1. Ti2Al3C4 in P63/mmc: DFT-r2SCAN volume 10.7 Å³/atom
2. MgLaHg2 in Fm-3m, -1% uniaxial strain along [110]: PET-OMat-S (machine-learned potential) elastic strain energy 0.301 meV atom⁻¹, longitudinal stress in uniaxial tension (+) or compression (−) -0.368 GPa
3. S<sub>2</sub>W in P6<sub>3</sub>/mmc, ε<sub>biax</sub> = +1% in the (0001) plane: PBE+D3(BJ) strain along the (0001) plane normal -0.314 %
4. sinoite (N<sub>2</sub>OSi<sub>2</sub>), +1% strain applied along the [100] axis: PBE+D3(BJ) calculated band gap 4.85 eV